| Formula | Space group | Theory | Result |
|---|---|---|---|
| Sr$_2$Au$_2$Al$_3$ | C2/m | DFT (r2SCAN) | states at the Fermi level per eV per atom of its element (Sr 4d) 0.60; states at the Fermi level per eV per atom of its element (Au 5d) 0.10; states at the Fermi level per eV per atom of its element (Al 3p) 0.47 |
| Y$_8$SiBi$_3$Te$_4$ | R$\bar{3}$m | r2SCAN+rVV10 | states at the Fermi level per eV per atom of its element (Y 4d) 0.64; states at the Fermi level per eV per atom of its element (Si 3p) 0.084; states at the Fermi level per eV per atom of its element (Bi 6s) 0.004; states at the Fermi level per eV per atom of its element (Bi 6p) 0.097; states at the Fermi level per eV per atom of its element (Te 5s) 0.005; states at the Fermi level per eV per atom of its element (Te 5p) 0.076 |
| Tl$_2$AgNp$_2$Se$_6$ | P$\bar{1}$ | r2SCAN+rVV10 | states at the Fermi level per eV per atom of its element (Tl 6s) 0.19; states at the Fermi level per eV per atom of its element (Tl 6p) 0.094; states at the Fermi level per eV per atom of its element (Ag 4d) 0.80; states at the Fermi level per eV per atom of its element (Np 6d) 0.16; states at the Fermi level per eV per atom of its element (Np 5f) 0.58; states at the Fermi level per eV per atom of its element (Se 4p) 0.63 |
| Ni$_2$RuS$_4$ | Imma | DFT (r2SCAN) | states at the Fermi level per eV per atom of its element (Ni 3d) 0.59; states at the Fermi level per eV per atom of its element (Ru 4d) 0.75; states at the Fermi level per eV per atom of its element (S 3p) 0.39 |